| formula | space group | case | method | remark | result |
|---|---|---|---|---|---|
| monoclinic HfO2 | P2_1/c | F–F defect pair (F_O–F_i), charge 0, on the O site with 3 Hf at 2.04 to 2.14 Å, atom: F with 1 F at 2.21 Å, 3 Hf at 2.24 to 2.47 Å and 7 O at 2.36 to 2.85 Å, part of the defect | PBEsol ΔSCF on r²SCAN geometries | such values missed their lab check, which had only other elements | core-level F 1s binding-energy shift (relative to F on O's site at charge +1) -1.73 eV |
| pristine p(2×2)-reconstructed Si(100) with buckled dimers | - | F atom (bonded to Ta, and to Si of the surface) of intact adsorbed TaF5, coverage 0.85 × 10¹⁴ cm⁻² | PBEsol ΔSCF on r²SCAN+rVV10 geometries | not checked against measurements; partly dissociated, with a bond stretched by over 18% | core-level F 1s binding-energy shift (relative to F bonded to Ta in gaseous TaF5, 1.88 Å from its heavy neighbour) -1.39 eV |
| clean (110) surface of molybdenum | - | F atom (bonded to 3 Mo of the surface) of reacted SiF4 (split into F3Si (on Mo) and F (on Mo)), coverage 0.89 × 10¹⁴ cm⁻² | RPBE ΔSCF on r²SCAN+rVV10 geometries | not checked against measurements; other products may be lower | core-level F 1s binding-energy shift (relative to F bonded to Si in gaseous SiF4, after adding the adsorbate-free surface's work function) -5.30 eV |
| α-quartz SiO2 | P3_221 | Al–F defect pair (Al_Si–F_O), charge 0, atom: F with 1 Si at 1.66 Å and 1 Al at 1.89 Å, part of the defect | r²SCAN ΔSCF | such values missed their lab check, which had only other elements | core-level F 1s binding-energy shift (relative to F on O's site at charge +1) -1.66 eV; initial-state part of the F 1s shift (relative to F on O's site at charge +1) -1.87 eV; final-state (screening) part of the F 1s shift (relative to F on O's site at charge +1) 0.21 eV |
| a-Al2O3 with OH coverage of 7.2 nm⁻² | - | F atom (bonded to Mo, and to Al of the surface) of intact adsorbed MoF6, coverage 0.90 × 10¹⁴ cm⁻² | r²SCAN ΔSCF on r²SCAN+rVV10 geometries | not checked against measurements; one small patch, and a learned potential made the glass; the surface is metastable, as it has a lower form; includes a rearrangement of the slab; at best metastable, as a reacted form is lower; a bond of the surface opens | core-level F 1s binding-energy shift (relative to F bonded to Mo in gaseous MoF6) -2.75 eV; initial-state part of the F 1s shift (relative to F bonded to Mo in gaseous MoF6) -2.36 eV; final-state (screening) part of the F 1s shift (relative to F bonded to Mo in gaseous MoF6) -0.39 eV |
| β-Si3N4 (0001) facet functionalized with NH2 at 6.0/nm² and NH at 6.0/nm² | - | F atom (in C5HF6O2, which has no bond to the surface; bonded to C; one of 6 alike) of reacted hexafluoroacetylacetone (enol) (split into C5HF6O2 (with no bond to the surface) and H (on N)), coverage 0.67 × 10¹⁴ cm⁻² | HSE06 ΔSCF on r²SCAN+rVV10 geometries | not checked against measurements; other products may be lower | core-level F 1s binding-energy shift (relative to F bonded to C in gaseous Hhfac, 1.35 Å from its heavy neighbour) -2.44 eV |